## AlN(10-10), with one NH2 on each top Al and one H on each top N, after replacing 4.3 NH2 per nm² by Cl, 0.93 nm² supercell
r²SCAN+rVV10 results
remark: from a provisional projection
Cl-Al ICOHP (avg.), added Cl attached to 1 Al: -6.65 eV
mean ICOBI per Cl–Al bond, added Cl with 1 Al neighbors: 0.75

## amorphous InGaZnO_x (In/Ga/Zn molar ratio 10/1/1), O atom (bonded to 2 In and 1 Ga; 3.73 Å from the defect) at interstitial H (charge -1; as a hydroxyl; nearest metals In at 2.4 Å, In at 2.5 Å, In at 2.6 Å, In at 2.9 Å and In at 3.1 Å)
HSE06 on r²SCAN geometries results
remark: such values missed their lab check; a learned potential made the glass; it may ionize in a larger cell; metals trap two of the electrons, and in HSE06 such forms are almost never as stable as charge +1
electric quadrupole coupling constant C_Q of the O-17 nucleus: 4.89 MHz

## amorphous SiO2 with 4.1 OH/nm², reaction O-H* + Ru(EtCp)2 → O-Ru(EtCp)* + EtCpH (Ru(EtCp)2 = bis(ethylcyclopentadienyl)ruthenium) at a full inhibitor layer of butyltrihydroxysilane (bound by Si(nBu)(OH)3 + H* → SiC4H11O2* + H2O; 2.8 per nm²), less one molecule per cell,, surface cell area 1.45 nm²
optB88-vdW//r²SCAN+rVV10 results
remark: not checked against measurements; one patch of a glass that a learned potential made; the slab has a lower form
final-state energy with products adsorbed, relative to reactants at infinite separation: -0.22 eV

## clean NiAl(110), N atom (bonded to 2 C and Sn, and to Al of the surface; N-C 1.47 Å, N-Sn 2.24 Å, N-surface Al 2.08 Å) of intact adsorbed Sn(NMe2)4, coverage 1.08 × 10¹⁴ cm⁻²
r²SCAN+rVV10 results
remark: partly dissociated, with a bond stretched by over 18%
z coordinate relative to the highest non-hydrogen atom of the slab without adsorbate: 2.3 Å

## the gas-phase reaction Al(Me-amd)(CH3)2 → Al(Me-amd)(CH3) + CH3, Me-amd: N,N'-dimethylacetamidinate
CCSD(T)//PBE0-D3(BJ) results
remark: not checked against measurements
reaction enthalpy at 298 K: 354.0 kJ mol⁻¹

## pristine Ru(0001), (2,4-dimethylpentadienyl)(ethylcyclopentadienyl)ruthenium adsorbed on a full inhibitor layer of butylphosphonic acid (bound by BuPO3H2 → PC4H10O3* + ½ H2; 5.7 per nm²), surface cell area 1.57 nm²
optB88-vdW//r²SCAN+rVV10 results
remark: not checked against measurements; the reference layer relaxed to a lower form
energy of molecular adsorption, with negative values meaning bound: -0.79 eV

## rearranged form of amorphous InGaZnO4 with OH, after adsorbing 6.9 HCl per nm², removal of one surface atom as InCl3(g), 1.16 nm² cell
rev-vdW-DF2//r²SCAN+rVV10 results
remark: not checked against measurements; a rebuilt layer, which a real surface needn't reach; an upper bound; one patch of a glass that a learned potential made
energy required for removal at the least strongly held site found, any ligands being taken from the surface: 2.38 eV

## bare Cu(111), C atom (in C3H7Cl2Si; bonded to 3 H and C) of reacted Si(nPr)Cl3 (split into C3H7Cl2Si (on Cu) and Cl (on Cu)), coverage 1.14 per nm²
r²SCAN on r²SCAN+rVV10 geometries results
remark: other products may be lower
Bader atomic charge q(C) in the electronic ground state: -0.03 e

## HI on Si-terminated tetragonal MoSi2(112) with 7.3 preadsorbed Si atoms/nm², supercell area of 1.24 nm²
rev-vdW-DF2 results
remark: an adsorbed state may be short-lived; the search may have missed a lower arrangement of the layer
net adsorbate charge (Bader partitioning of the electron density): -0.18 e
adsorption-induced work function change: 0.16 eV
highest unscaled harmonic adsorbate frequency ω_max: 1016 cm-1

## iridium (space group Fm-3m), under [111] uniaxial tensile stress
r2SCAN results
lowest phonon frequency at 5% tensile strain (small-supercell wavevectors, translational modes excluded, negative if imaginary): 2.10 THz
lowest phonon frequency at 7.5% tensile strain (small-supercell wavevectors, translational modes excluded, negative if imaginary): -0.23 THz

## the gas-phase ion-pair formation e⁻ + InMe(dmp) → InMe⁻ + dmp⁺ (rearranged) + e⁻, dmp: 3-dimethylaminopropyl
B2GP-PLYP-D3(BJ)//ωB97X-D3(BJ) results
remark: not checked against measurements
thermochemical threshold at 0 K: 6.32 eV

## the gas-phase ion-pair formation e⁻ + SnCl3(OMe) → SnCl3⁻ + OCH3⁺ (rearranged) + e⁻
r²SCAN-D4//ωB97X-D3(BJ) results
remark: not checked against measurements
thermochemical threshold at 0 K: 6.25 eV

## a single Ni adatom on Ni(111)
transition-state theory on RPBE results
remark: the same calculation in r2SCAN+rVV10 missed its lab check on barriers
single-path hopping rate in the most favorable direction at 25 °C: 5.5e+10 s⁻¹

## amorphous Al2O3 with 7.2 OH/nm², reaction O-[C3H9Si]* + Ru(EtCp)2 → O-Ru(EtCp)* + [C3H9Si]EtCp (Ru(EtCp)2 = bis(ethylcyclopentadienyl)ruthenium) at a full inhibitor layer of (dimethylamino)trimethylsilane (bound by SiMe3(NMe2) + H* → SiC3H9* + C2H7N; 2.7 per nm²), less one molecule per cell,, surface cell area 1.11 nm², p = 10 Pa
transition-state theory on rev-vdW-DF2//r²SCAN+rVV10 results
remark: not checked against measurements; one patch of a glass that a learned potential made; the slab has a lower form; with estimated vibrations
log k (base 10, k in s⁻¹) for the surface reaction from the adsorbed state at 250 °C: -22.1

## La1 P12 Ru4 (space group Im-3), after r2SCAN structural relaxation
r²SCAN + spin-orbit coupling + Boltzmann transport with a constant mean free path results
remark: the same calculation in r2SCAN missed its lab check
295 K ordinary Hall coeff. (low field, − for electrons, + for holes): 1.71 ×10⁻¹⁰ m³/C

## aqueous cleavage of the Zn-O bond of Zn(OH)(H2O)2-OZn(OH)(H2O)2 (a cluster model of an oxide of In, Ga, Zn or Sn, such as IGZO or ITO) by acetic acid, microsolvated by 3 extra waters, 1 mol/L etchant, metal binds the entering ligand first
r²SCAN-D4/SMD//B3LYP-D4 results
remark: this method missed its lab check; the metal has fewer neighbors than in many solids, so may react far more easily than its film; the metal may hold too few waters; ωB97M-V's barriers on metals are below measured ones; forms with a further bridge, which can be much lower, were left out
Δ‡G at 25 °C (greatest increase from the reactants or any preceding local minimum): 28.4 kJ mol⁻¹
log10 of the Eyring rate constant per bond (s⁻¹) at 25 °C and 1 M etchant: 7.8

## Al3 Ni2 (space group P-3m1), tungsten-on-aluminum substitution, Al site with multiplicity 1 and Wyckoff letter a
RPBE results
remark: not checked against measurements
defect formation energy relative to the lowest-energy W site at the Ni-rich limit where a native defect becomes spontaneous: 1.12 eV
defect formation energy relative to the lowest-energy W site at the Al-rich limit where a native defect becomes spontaneous: 1.72 eV
formation energy above that of the most favorable W site, for chemical potentials at the middle of their allowed range: 1.42 eV

## Pca2₁ Hf0.5Zr0.5O2, one Hf16Zr16O64 quasi-random supercell as a single-domain (111) film, equibiaxial strain of +2%, Voigt axes set with 1 on the long axis and 3 on the polarization vector counted from the fluorite structure
r2SCAN results
remark: not checked against measurements
elastic constant C44: 84 GPa
elastic constant C55: 65 GPa
elastic constant C66: 110 GPa

## OH⁻ formation from gaseous Nb(OH)2 by electron-induced ion-pair dissociation, leaving Nb(OH)⁺
r²SCAN-D4//ωB97X-D3(BJ) results
remark: not checked against measurements
thermochemical threshold at 0 K: 10.42 eV

## C (space group Fd-3m), Ru on C's site, in its lowest form at each charge
HSE06 results
min eig(P_ij), elastic dipole tensor, q = -1, E_F − E_VBM = 0 (positive for expansion): 34.3 eV
middle principal elastic dipole moment at charge -1, Fermi level at VBM (sign convention: positive expands the crystal): 34.3 eV
P_max(q = -1, E_F = E_VBM), largest eigenvalue of the elastic dipole tensor (positive = expansion): 42.7 eV

## Si0.5Ge0.5(100)-(2×1):H (one H bonded to each dimer atom), band of the Mo-Si stretch of Si bonded to two Ge, Mo and Si (mixed with the motion of the slab's own bonds; one mode per cell) at the reacting site after the step Si-H* + MoO2Cl2 → Si-MoO2Cl* + HCl, 1.2 nm² surface cell
rev-vdW-DF2 results
remark: not checked against measurements; one random arrangement of the alloy; the product may have lower forms; less sure, as it couples to atoms that were held
infrared band strength per cell for out-of-plane polarisation: 0.5 km/mol

## reaction Ti(CH3NCH2)(N(CH3)2)* → Ti(N(CH3)2)* + CH3NCH2* on N/Ti-terminated TiN(100)
harmonic transition-state theory on RPBE//rev-vdW-DF2 results
base-10 logarithm of the forward reaction rate constant in s⁻¹ at 200 °C: -8.6
base-10 logarithm of the forward reaction rate constant in s⁻¹ at 300 °C: -4.7
base-10 logarithm of the forward reaction rate constant in s⁻¹ at 400 °C: -2.0
log10(k_rev/s⁻¹) at 300 °C, per site at unit coverages: 11.9

## neutral Na atom interacting with a neutral Hg atom in vacuum, most stable electronic state found within the spin-unrestricted approach
scalar-relativistic ωB97M-V results
remark: unlike r2SCAN's
net number of unpaired spins at a separation of 0.8 Å: 1

## γ2′-AuCd
LAK results
remark: not checked against measurements
total Fermi surface area, summed over both spins: 32.9 Å⁻²
⟨v_F⟩: 15.3 ×10⁵ m/s
g(E_F), electronic density of states per atom at the Fermi level: 0.256 states/(eV atom)